Simulation summary

compound  symmetry  theory  remark  result
Ti8C3P2N3  P-3m1  r2SCAN  -  electrons per atom (filled shells, N 2p) 4.2; band centre from the Fermi level (filled shells, N 2p) -5.33 eV
Ni4Zn3Ga2  C2/m  r2SCAN  -  resistivity times mean free path along worst axis 14.6 ×10⁻¹⁶ Ω m²
KAu5  P6/mmm  r2SCAN  metallic, and in good metals electrons carry most of the heat  electronic thermal conductivity by Wiedemann Franz at 300 K 66 W/(m K); bulk over shear modulus 3.08; longitudinal sound speed 3.15 km/s; transverse sound speed 1.50 km/s; mean sound speed 1.69 km/s; Debye temperature 181 K; minimum lattice thermal conductivity 0.44 W/(m K)
Pd9Si2  Pnma  r2SCAN  -  elastic constant (C44) 40.3 GPa; elastic constant (C55) 33.2 GPa; elastic constant (C66) 21.4 GPa
Fe2NiP  I-4  r2SCAN  -  energy of formation -0.31 eV per atom
Rb4NpSe5  I4  r2SCAN+rVV10  -  band centre from the Fermi level (filled shells, Se 4p) -1.30 eV
FeRh6Ir  P4/mmm  r2SCAN  -  sizes of spin moments (with spin-orbit coupling, Fe) 3.37 μB
double perovskite Cs2KTbCl6  -  r2SCAN+rVV10  -  band centre from the valence band top (filled shells, Cl 3p) -0.85 eV
YPt4In4  P63/mmc  r2SCAN  -  bulk modulus 132 GPa
Ga3VO7  R3m  r2SCAN  -  electron mass (in the ab plane) 13 m_e; electron mass (along c) 4.7 m_e
Bi2Ga4O9  Pbam  r2SCAN  -  mean Bader charge (Bi) 1.93 e; mean Bader charge (Ga) 1.99 e; mean Bader charge (O) -1.31 e
C10H14N2O4  P-1  HSE06  -  calculated band gap 2.10 eV
Rb2KOsO4  I4/mmm  r2SCAN  -  distance to the next valence band of its spin 1.56 eV
TlMnCrS3  P21/m  r2SCAN shifted to the HSE06 gap  -  refractive index at 589 nm (at 3° from c) 3.40; refractive index at 589 nm (nearly perpendicular to the bc plane) 3.48; refractive index at 589 nm (along b) 3.58
TlScTe2  R-3m  r2SCAN+rVV10  -  distance to the next valence band 0.93 eV
BiInS2  P21/m  r2SCAN+rVV10  -  bulk over shear modulus 3.00; longitudinal sound speed 3.35 km/s; transverse sound speed 1.61 km/s; mean sound speed 1.81 km/s; Debye temperature 181 K; minimum lattice thermal conductivity 0.41 W/(m K)